Within ωB97M-V/SMD//B3LYP-D4 with no outer waters, SiF5(OH)²⁻ (aq) (singlet with an octahedral ligand arrangement) is found to have an intrinsic atomic orbital charge on Si of 1.98 e, a mean intrinsic atomic orbital charge per F ligand of -0.67 e, an intrinsic atomic orbital charge on the hydroxide ligand of -0.61 e and an intrinsic atomic orbital charge on the most positive H of 0.376 e. Within r2SCAN+rVV10, an isolated W adatom on Ru(0001) under 1.5% biaxial compressive strain is found to have a distance to the nearest Ru atom (at its lowest site) of 2.33 Å, a height above the clean surface's outermost atom (at its lowest site) of 1.77 Å, a Bader charge (at its lowest site) of 0.51 e, a magnitude of its Hirshfeld spin moment (at its lowest site) of 0.00 μB and an energy in the hcp hollow less that in the fcc hollow of -0.487 eV. Within r2SCAN+rVV10, EtOH adsorbed on fluorinated monoclinic ZrO2(-111), with 18.0 F per nm² (coverage 0.75 per nm², intact) (remark: not checked against measurements; the surface is metastable, as it has a lower form; a bond of the surface opens) is found to have an adsorption energy (negative if bound) of -1.39 eV. SiHCl3 on Ni(111) was studied in rev-vdW-DF2 (remark: some starts fell apart, so it may be short-lived), where its zero-point energy change on adsorption equals 0.01 eV, its net Bader charge on the adsorbate equals -0.03 e, its work function change on adsorption (one adsorbate per 0.85 nm²) equals -0.74 eV and its highest harmonic wavenumber of the adsorbate equals 2231 cm-1. Within RPBE//rev-vdW-DF2, atomic H adsorbed on Ni/Si-terminated NiSi(111) precovered with 0.6 iPr-dad per nm² (1.54 nm² cell, iPr-dad: 1,4-diisopropyl-1,4-diazabutadiene) (remark: the same calculation in rev-vdW-DF2 missed its lab check on clean surfaces) is found to have a formation energy (against H2(g)) of -0.50 eV. Within r2SCAN+rVV10, the reaction SiHCl3(g) → SiCl3* + H* (dissociative adsorption) at the two atoms of the upper terrace's last dimer (bare Si and bare Si) on adsorbate-free Si(001)-2×1 with SB steps in the rebonded configuration (surface cell area 4.73 nm²) (remark: the steps were kept buckled, though a level form with spins is lower in some methods) is found to have a Si-Si distance at the transition state (a bond that the reaction forms) of 3.05 Å, a H-Si distance at the transition state (a bond that the reaction forms) of 1.71 Å, a Si-H distance at the transition state (a bond that the reaction breaks) of 1.58 Å and a lower bound on the transition state's imaginary frequency of 125 cm-1. Within ωB97M-V//ωB97X-D3(BJ), the vapor-phase ligand metathesis of HfCl4 with Al(C2H5)3 giving Hf(C2H5)Cl3 and Al(C2H5)2Cl (remark: not checked against measurements) is found to have a reaction enthalpy at 298 K of 6.6 kJ/mol, a Gibbs energy of reaction at 100 °C and 1 bar of -2.5 kJ/mol, a Gibbs energy of reaction at 200 °C and 1 bar of -5.0 kJ/mol, a Gibbs energy of reaction at 300 °C and 1 bar of -7.4 kJ/mol and a Gibbs energy of reaction at 400 °C and 1 bar of -9.9 kJ/mol. Within r2SCAN ΔSCF on r2SCAN+rVV10 geometries, an F atom (in C5HF6O2, which has no bond to the surface; bonded to C; one of 6 alike) of reacted hexafluoroacetylacetone (enol) (split into C5HF6O2 (with no bond to the surface) and H (on N)) on β-Si3N4 (0001) facet functionalized with NH2 at 6.0/nm² and NH at 6.0/nm² (coverage 0.67 × 10¹⁴ cm⁻²) (remark: not checked against measurements; other products may be lower) is found to have a core-level F 1s binding-energy shift (relative to F bonded to C in gaseous Hhfac, 1.35 Å from its heavy neighbour) of -2.40 eV, an initial-state part of the F 1s shift (relative to F bonded to C in gaseous Hhfac, 1.35 Å from its heavy neighbour) of -1.69 eV and a final-state (screening) part of the F 1s shift (relative to F bonded to C in gaseous Hhfac, 1.35 Å from its heavy neighbour) of -0.71 eV. Within r2SCAN ΔSCF on r2SCAN+rVV10 geometries, a Si atom (bonded to 2 H, and to Co and Si of the surface) of intact adsorbed SiH2 on bare CoSi2(111) slab whose topmost trilayer is Si–Co–Si (coverage 0.91 × 10¹⁴ cm⁻²) (remark: not checked against measurements) is found to have a core-level Si 2p3/2 binding-energy shift (relative to Si bonded to 2 H in gaseous SiH2, after adding the adsorbate-free surface's work function) of -3.75 eV, an initial-state part of the Si 2p3/2 shift (relative to Si bonded to 2 H in gaseous SiH2, after adding the adsorbate-free surface's work function) of 0.49 eV and a final-state (screening) part of the Si 2p3/2 shift (relative to Si bonded to 2 H in gaseous SiH2, after adding the adsorbate-free surface's work function) of -4.24 eV. a reorganized form of the bare monoclinic HfO2 (001) facet after removal of 0.9 O/nm² and addition of 2 F in place of each (surface unit cell of 1.05 nm²) was studied in rev-vdW-DF2//r2SCAN+rVV10 (remark: a rebuilt layer, which a real surface needn't reach), where its shift of the vacuum level from the unmodified surface (against the potential deep in the slab) equals -0.07 eV. the gas-phase reaction Si(OMe)3(OtBu) → Si(OMe)3 + OtBu was studied in CCSD(T)//PBE0-D3(BJ) (remark: not checked against measurements), where its bond dissociation enthalpy at 298 K equals 534.4 kJ/mol. Within LAK, Cl substituting for O in an orthorhombic Hf0.5Zr0.5O2 stack between TiN(111) electrodes with 5.6 nm⁻² excess O (host: orthorhombic Hf0.5Zr0.5O2, site coordination: 2 Hf + 1 Zr, distance from electrode surface plane: 7.3 Å at interface 1, density: 6.3×10¹³ cm⁻²) (remark: one site in one model) is found to have a number of Bader electrons that the electrode gains from the defect of -0.38 and a Bader charge of the Cl atom of -0.71 e. the first intermediate in the aqueous oxidation of the Ge-Si bond of GeH2(SiH3)-SiH3 (a cluster model of SiGe) by H2O2 with F⁻ (3 further explicit waters, etchant at 1 mol/L, its parts already together, multistep oxidation; at this point: with the bond whole) was studied in B3LYP-D4/C-PCM, where its Ge-Si distance (bond to the leaving group) equals 2.519 Å. an isolated pair of neutral W and Re atoms (lowest electronic state found, classical scattering by the repulsive part of the potential, by centre-of-mass energy) was studied in scalar-relativistic ωB97M-V (remark: not checked against measurements), where its momentum-transfer cross section (at 100 eV) equals 4.96 Å², its momentum-transfer cross section (at 300 eV) equals 3.46 Å², its momentum-transfer cross section (at 1000 eV) equals 2.13 Å² and its momentum-transfer cross section (at 3000 eV) equals 1.27 Å². Within rev-vdW-DF2 with HSE06 band edges, P_W in tungstenite (tungsten disulphide) (#194) (chemical potentials referenced to the elemental phases) (remark: not checked against measurements) is found to have a formation energy with Fermi level in mid gap of 4.60 eV and a most stable charge with Fermi level in mid gap of -1 e. Within PBE0-D3(BJ) on r2SCAN+rVV10 geometries, the reaction Al-O + HCl → Al-Cl + H-O of one molecule with one Al-O bond in amorphous Al2O3 (at one 1.77 Å bond picked as typical, with the attacked Al bonded to 5 O, and the leaving O to 3 Al at angles of 130° and 134° to the bond) (remark: the same calculation in r2SCAN+rVV10 missed its lab check on reaction energies; a learned potential made the glass; other bonds change too; the search is unsure in glasses with a metal; the molecule falls apart with no barrier; the attacked bond doesn't fully break; counted from a lower form of the glass) is found to have a reaction energy (from the free gas and the empty glass, negative if favourable) of 1.84 eV.